{"formula": "B1 Y1", "sg": "R-3m, no. 166", "case": "Y_i⁰, 28 atoms/cell", "xc": "r2SCAN+D3(BJ)-ATM", "N(E) within ~0.4 eV of EF [states/eV per atom]": 0.588}
{"formula": "C1 Cr1 Ga1 Ta1", "sg": "P-6m2, no. 187", "case": "Ga_Cr⁰, 32 atoms/cell", "xc": "HSE06", "N(E) within ~0.4 eV of EF [states/eV per atom]": 0.259, "electron spin polarization in an energy window around EF [%]": 33.86, "largest atomic spin magnetic moment [μB]": 2.304}
{"formula": "L12 NbRh3", "case": "Sb_Nb, dopant: Sb, 11.1%", "xc": "HSE06", "N(E) within ~0.4 eV of EF [states/eV per atom]": 0.398}
{"formula": "Y6Ge3Se2Te", "sg": "C2/m", "xc": "HSE06", "N(E) within ~0.4 eV of EF [states/eV per atom]": 0.134}
{"formula": "güggenite (MgCu2O3)", "case": "P_Mg, site fraction 1/8", "xc": "PBEsol", "N(E) within ~0.4 eV of EF [states/eV per atom]": 0.435}
{"formula": "RbIn4", "sg": "I4/mmm", "case": "neutral In vacancy (5-fold site), 25-atom cell", "xc": "HSE06", "N(E) within ~0.4 eV of EF [states/eV per atom]": 0.354}
{"formula": "In1 Sb3 Se1 Te5", "sg": "R3m, no. 160", "xc": "rVV10", "N(E) within ~0.4 eV of EF [states/eV per atom]": 0.223}
{"formula": "Ge2 Ir3 Sc3 Si1", "sg": "P31m, no. 157", "xc": "rev-vdW-DF2", "N(E) within ~0.4 eV of EF [states/eV per atom]": 0.345}
{"formula": "Co3 Fe1 Ni8", "sg": "P-31m, no. 162", "xc": "PBEsol+SOC", "N(E) within ~0.4 eV of EF [states/eV per atom]": 1.150, "largest atomic spin magnetic moment [μB]": 2.689, "magnitude of the largest atomic orbital magnetic moment [μB]": 0.069}
{"formula": "Ca2 Ir1 Si1", "sg": "R3m, no. 160", "case": "V_Ir⁰, 28 atoms/cell", "xc": "rSCAN", "N(E) within ~0.4 eV of EF [states/eV per atom]": 0.698}
{"formula": "TaWMo3N5", "sg": "P3m1", "case": "Mn substituting for W, 1 in 4", "xc": "r2SCAN", "N(E) within ~0.4 eV of EF [states/eV per atom]": 0.449, "electron spin polarization in an energy window around EF [%]": 2.54, "largest atomic spin magnetic moment [μB]": 3.770}
{"formula": "C2 Ti2 W1", "sg": "R3m, no. 160", "case": "Hf_Ti (3-fold site), site fraction 1/14", "xc": "r2SCAN+SOC", "N(E) within ~0.4 eV of EF [states/eV per atom]": 0.271}